Within LDA, Ni₄SiGeO₈ (space group F-43m, #216) (remark: doubtful: it includes the strain energy of another functional's geometry) is found to have a mixing energy relative to Ni₂SiO₄ and Ni₂GeO₄ in the Fd-3m structure of 1.106 meV per atom.